- F on O's site in amorphous In-Zn oxide (In:Zn = 1:1), at an O site originally bonded to Zn at 1.97 Å, Zn at 1.98 Å, Zn at 2.02 Å, In at 2.21 Å: DD-PBE0 (remark: a learned potential made the glass; not checked against measurements; one site in one model) Fermi level, counted upwards from the conduction band minimum, at which the ion takes two electrons and parts into a neutral O vacancy and a distant ion (charge +1) 0.96 eV
- F-doped amorphous Ga-Zn-O (one F_O, Ga:Zn = 1:5), O site, first-shell Zn at 1.82, 2.05, 2.12 and 2.18 Å in the undefected cell: DD-PBE0 (remark: a learned potential made the glass; not checked against measurements; one site in one model) Fermi level, counted upwards from the conduction band minimum, at which the ion takes two electrons and parts into a neutral O vacancy and a distant ion (charge +1) -0.25 eV